In2GaP3 (space group I-4m2), in the In2AlP3 lattice by PBE => harmonic mean of the directional hole effective masses 0.134 m₀
CdTe, (001)-plane biaxial strain: +1.5%, cell clamped out of plane by SCAN => harmonic mean of the directional hole effective masses 0.175 m₀, ΔE vs. the undeformed cell 4.014 meV per atom, avg. in-plane stress (+ = tension) 1.236 GPa [measured: unstrained CdTe (F-43m): hole mass 0.72 m_e]
rock-salt CaSe (space group Fm-3m), +2.25% uniaxial deformation along [001], cell otherwise fixed by PBE => harmonic mean of the directional hole effective masses 0.408 m₀, ΔE vs. the undeformed cell 4.032 meV per atom, applied uniaxial stress (σ > 0 for tension) 2.039 GPa
TiSiC2 (space group R3m) by PBE => harmonic mean of the directional hole effective masses 1.408 m₀
3C-SiC (space group F-43m) by PBEsol => harmonic mean of the directional hole effective masses 0.491 m₀ [measured: hole mass 0.45 m_e (3C)]
Ge2STe (space group R3m), +1.5% (0001) biaxial strain by LDA (VWN) => harmonic mean of the directional hole effective masses 0.173 m₀
YScGa2N4 (space group P4mm), on the lattice of YScIn2N4 by PBEsol (remark: doubtful: the gap is so narrow that the bands may be inverted) => harmonic mean of the directional hole effective masses 0.243 m₀
mixed-valence perovskite CsAuCl3 by revPBE+D3(BJ) => harmonic mean of the directional hole effective masses 0.242 m₀
rhombohedral KNbO3, -2.25% (0001) biaxial strain by LAK (remark: doubtful) => harmonic mean of the directional hole effective masses 1.534 m₀
B1 MgS by LDA (VWN) => harmonic mean of the directional hole effective masses 0.478 m₀
MgHgS2 (space group P-4m2), -3% uniaxial strain along [001], other dimensions held by PBEsol => harmonic mean of the directional hole effective masses 0.345 m₀, ΔE vs. the undeformed cell 4.428 meV per atom, applied uniaxial stress (σ > 0 for tension) -1.990 GPa
Ga3AlP4 (space group P-43m), in the Ga3AlAs4 lattice by GLLB-SC => harmonic mean of the directional hole effective masses 0.238 m₀